First-principles data

| Compound | Space group | System | Method | Remark | Result |
|---|---|---|---|---|---|
| single boron atom substituted into the aluminum lattice 2.4 Å beneath the (111) face | - | B displaced from the lattice site after relaxation | BEEF-vdW on rescaled rev-vdW-DF2 geometries | the same calculation in rev-vdW-DF2 missed its lab check on pure metals; a whole plane shifted sideways, so it may depend on the slab's size; metastable, as a structure with a displaced host atom lies lower | substitutional incorporation energy (B source: gaseous BH3 minus 3/2 H2, Al sink: crystalline Al) 0.90 eV; segregation energy relative to the equivalent site 4.7 Å below the surface (negative if this site is favored) -0.14 eV |
| gas-phase dissociative electron attachment e⁻ + SnH2(py) → SnH(py)⁻ + H | - | py: pyridine | r²SCAN-D4//ωB97X-D3(BJ) | not checked against measurements; a ground state's spin is unsure | 0 K thermochemical threshold energy 1.76 eV |
| InF3(01-12) slab | - | ligand transfer F* + SiCl4 → Cl* + SiFCl3, which hands Cl to a top In atom (originally bonded to 6 F), A = 1.17 nm² per surface cell | ωB97M-V//r²SCAN+rVV10 | r2SCAN+rVV10 missed its lab check on barriers | intrinsic activation energy (relative to the adsorbed reactant) 0.33 eV; energy of the transition state relative to the isolated reactants -0.12 eV; barrier for the reverse step, starting from the adsorbed products 0.94 eV; overall barrier height with desorption, max(Ej − Ei) for state j after state i 0.33 eV |
| step in which adsorbed RhCl(CO)2 and adsorbed AlCl3 react to give adsorbed AlCl4 and adsorbed Rh(CO)2 on Al/Rh-terminated RhAl(110) | - | - | rev-vdW-DF2 | this method missed its lab check; a lower path, on which other bonds change too, may exist; only an estimate, as no saddle converged | Ea relative to separately adsorbed reactants 0.24 eV |
| hcp elemental ruthenium | - | Re-vacancy complex, most stable configuration on the diffusion path | DFT (PBEsol) | a rival form or path lies close; this method missed its lab check | P_min, lowest principal value of the elastic dipole tensor Pij (P > 0 for expansion) -6.6 eV; intermediate principal elastic dipole component (sign convention: positive = expansive) -6.2 eV; maximum eigenvalue of the elastic dipole tensor Pij (positive = expansive) -6.1 eV |
| hafnium metal | P63/mmc, #194 | O interstitial, lowest-energy site, O coordinated by 6 Hf, O from H2O with H2 released | PBEsol on rescaled r²SCAN geometries | the same calculation in r2SCAN missed its lab check on heats of solution | dissolution energy neglecting zero-point vibrations -3.05 eV; heat of solution with the ZPE correction calculated in r2SCAN -3.28 eV |
| alpha-germanium | - | substitutional Mn, using elemental reference phases for the atomic chemical potentials | r²SCAN with HSE06 band edges | an unsure finite-size correction; not checked against measurements | formation energy for EF in the middle of the band gap 0.93 eV; equilibrium charge state for a mid-gap Fermi level -1 e |
| amorphous multicomponent oxide with In, Ga and Zn cations in a mole ratio of 1:3:2 | - | 24 Zn atoms, quenched, defect-free, sample ID 1 | r2SCAN meta-GGA | not checked against measurements; a learned potential made the glass | one-sigma scatter of initial-state 1s BE shifts among Zn atoms 0.28 eV; most negative deviation of the initial-state zinc 1s binding energy from its mean -0.69 eV; highest initial-state Zn 1s binding energy minus the mean for the same atoms 0.42 eV |